First-principles data

| Compound | Symmetry | Case | Functional | Remark | Substitution energy [eV] |
|---|---|---|---|---|---|
| Heusler Co2MnGe | - | silver substituting for manganese, 1/8 substitution | PET-OMat-S (machine-learned potential) | - | 2.04 |
| Sr4Ag | R-3m | Pd substituting for Ag, 1 in 7 | BEEF-vdW | doubtful: it includes the strain energy of another functional's geometry | -1.14 |
| tetragonal AgAuMg2 | P4/mmm, No. 123 | cadmium substituting for magnesium, 1/16 substitution | BLYP | doubtful: it includes the strain energy of another functional's geometry | 0.70 |
| monoclinic ordered Sn0.4Si0.6 | Cm, No. 8 | antimony substituting for tin (site 1 of 4), 1/12 substitution | rVV10 | doubtful: it includes the strain energy of another functional's geometry | 0.65 |
| D022 Al3Ti | - | vanadium substituting for aluminum (site 2 of 2), 1/27 substitution | r²SCAN+SOC | doubtful: it includes the strain energy of another functional's geometry | 1.21 |
| Ag | Fm-3m | Al substituting for Ag, 1 in 27 | vdW-DF3-opt1 | doubtful: it includes the strain energy of another functional's geometry | -0.25 |
| gamma-AlTi | - | silver substituting for titanium, 1/16 substitution | optB88-vdW | doubtful: it includes the strain energy of another functional's geometry | 1.15 |
| tetragonal Hg2CdSeTe2 | I-4m2, No. 119 | aluminum substituting for cadmium, 1/5 substitution | PBEsol | doubtful | 0.12 |
| tetragonal Al6IrLa | P4/mmm, No. 123 | zirconium substituting for lanthanum, 1/4 substitution | PBEsol | - | 1.60 |
| trigonal Ti2ZrN3 | P-3m1, No. 164 | bismuth substituting for zirconium, 1/8 substitution | mBEEF | doubtful: it includes the strain energy of another functional's geometry | 8.22 |
| tetragonal Ni7Co2FeMn2 | P4mm, No. 99 | rhenium substituting for manganese (next to 12 Ni), 1/8 substitution | PBEsol | - | 0.23 |
| Zn2Si2PAs3 | C2 | Ge substituting for P, 1 in 4 | HSE06 | - | 1.86 |
| hexagonal IrTiGe | P-62c, No. 190 | antimony substituting for germanium, 1/12 substitution | r2SCAN | - | 0.61 |
| Ba5Al5P | P-6m2 | Sr substituting for Ba (9-fold site), 1 in 15 | BEEF-vdW | doubtful: it includes the strain energy of another functional's geometry | 0.16 |
| monoclinic Nb4TaSi3 | C2/c, No. 15 | indium substituting for silicon (next to 8 Nb and 2 Si), 1/12 substitution | PET-MAD-S 1.6 (machine-learned potential) | - | 2.55 |
| hexagonal Sn2Zn3Pt2 | P63/mmc, No. 194 | indium substituting for zinc (9-fold site), 1/18 substitution | optB88-vdW | doubtful: it includes the strain energy of another functional's geometry | 0.48 |